SeY (#139), neutral Y_i center, 32-atom simulation cell, -2% equibiaxial strain parallel to (001) | DFT (PBEsol) | maximum change in position of a host atom 0.700 Å
Ga2InN6Sc3 (#146) | DFT (PBE) | V/N 13.8 Å³ per atom
Heusler GeLiPd2(110) surface, slab thickness = 6.4 Å | DFT (PBEsol) | average DOS within approximately ±0.2 eV of the Fermi level 0.453 states/eV per atom
rutile CrO2(100) surface (#136), slab thickness = 6.6 Å | DFT (PBE) | vacuum work function 5.89 eV
3R-NbS2 (R3m), sheet, 1 layer | DFT-LDA (remark: doubtful: it includes the strain energy of another functional's geometry) | formation energy from the elements -1.14 eV/atom
Br2Ni (#166), 2D form, 4-layer slab | PBE+D3(BJ) | max. atomic spin moment ms 1.369 μ_B
CCr2NNb2(110) surface (#99), slab thickness = 4.3 Å | r2SCAN meta-GGA (remark: doubtful) | average DOS within approximately ±0.2 eV of the Fermi level 0.503 states/eV per atom
GaInO3 (#194), Cd_Ga center, 1 of 6 replaced | PET-OMat-S (machine-learned potential) | substitutional energy 3.26 eV
h-BN-type MgO(11-20) surface, slab thickness = 8.8 Å | DFT (PBE) | ionization potential (IP) 5.28 eV [observed: MgO (Fm-3m): ionisation energy = 6.7 eV (MIES)]
Ge2Sc2Te5 (#164), Al_Ge center, 1 of 8 replaced | PET-OMat-S (machine-learned potential) (remark: doubtful: it includes the strain energy of another functional's geometry) | substitutional energy -0.50 eV
Si4TaTi (#22) | r2SCAN meta-GGA | V/N 14.2 Å³ per atom
CHfN2Ti2 (#139), Se_C center, 1 of 5 replaced | vdW-DF-cx | average DOS within approximately ±0.4 eV of the Fermi level 0.364 states/eV per atom
Hf2Mo2SeTe7 (#6) | rev-vdW-DF2 | formation energy from the elements -0.50 eV/atom
D03 Mn3Si, Ge_Si center, with 25% germanium | DFT (PBEsol) (remark: doubtful) | average DOS within approximately ±0.4 eV of the Fermi level 0.830 states/eV per atom | DOS spin polarization near EF 73.57 % | M_tot per cell 4.169 μ_B | max. atomic spin moment ms 2.379 μ_B
CuO (P63mc), Ga substituting for Cu, 25% Ga | DFT (PBEsol) (remark: doubtful) | average DOS within approximately ±0.4 eV of the Fermi level 0.679 states/eV per atom
1T-Se2Ta | r2SCAN meta-GGA (remark: doubtful: it includes the strain energy of another functional's geometry) | formation energy from the elements -0.87 eV/atom
AlNZr2 MAX phase(10-10) surface, slab thickness = 5.6 Å | DFT (PBE) | average DOS within approximately ±0.2 eV of the Fermi level 0.755 states/eV per atom
BiNa6Sb(11-20) surface (#187), slab thickness = 8.0 Å | DFT (PBEsol) | mean nearest-neighbour distance 3.063 Å | slab thickness between the outermost nuclei 5.462 Å | shortest interatomic contact 2.978 Å
Ge2Si3Sn(010) surface (#44), 8.1-Å-thick slab passivated with hydrogen | DFT (PBEsol) | ionization potential (IP) 4.40 eV
Al3AsP2 (#156), Sb_As center, 1 of 4 replaced | r2SCAN+D3(BJ)-ATM (remark: doubtful: it includes the strain energy of another functional's geometry) | substitutional energy 1.25 eV
AgGaO2 (P3m1), (11-20) surface, 4.6 Å film | DFT-LDA | γ_surf 0.47 J/m2
antifluorite Li2O(110) surface, slab thickness = 4.9 Å | SevenNet-l3i5 (machine-learned potential) | γ_surf 0.93 J/m2
LiNaNb2O6 (#146) | MS2 (remark: doubtful: it includes the strain energy of another functional's geometry) | energy relative to the composition-weighted average of LiNbO3 and NaNbO3 in their R3c forms 16.36 meV atom⁻¹
β-Ga2O3 (C2/m), (100) surface, 11.9 Å film | DFT-LDA (remark: doubtful: it includes the strain energy of another functional's geometry) | γ_surf 0.80 J/m2
SSeZn2(010) surface (#26), slab thickness = 20.5 Å | PBE0@PBE | computed electronic band gap 3.32 eV
MoNbS2Se2 (#187), Sb_Nb center, 1 of 4 replaced | PBE+D3(BJ) | a-axis lattice constant 3.345 Å | cell parameter along the c axis 12.20 Å | mean dopant-site bond length (CN = 6) 2.619 Å | per-atom volume change ΔV/V0 3.371 %
Bi2Sb2SeTe5 (Pm), sheet, 1 layer | PBE+D3(BJ) | cleaving energy 0.43 J/m2
Hf2S6Ti (#12), neutral V_Hf center, 27 atoms per supercell | r2SCAN+D3(BJ) (remark: doubtful: the moment doesn't fit the electron count, so bands are partly filled on this k-mesh) | M_tot per cell 2.58 μ_B | max. atomic spin moment ms 0.395 μ_B
HgPt3(111) surface (#221), slab thickness = 11.5 Å | optB88-vdW (remark: doubtful: it includes the strain energy of another functional's geometry) | γ_surf 1.21 J/m2
FeB-type SiTi | DFT (PBEsol) | average DOS within approximately ±0.4 eV of the Fermi level 0.413 states/eV per atom
Ag2LiNbS4 (#111) | DFT (PBEsol) (remark: doubtful) | directional harmonic mean hole mass ⟨1/mh*⟩⁻¹ 0.792 mₑ
Heusler Co2FeGe, Au_Co center, 1 of 16 replaced | MACE-MPA-0 (machine-learned potential) | substitutional energy 1.82 eV